Compound  Symmetry  Method  Calculated energy band gap [eV]
GaInRb2As2O  Cm, no. 8  r2SCAN-L  1.17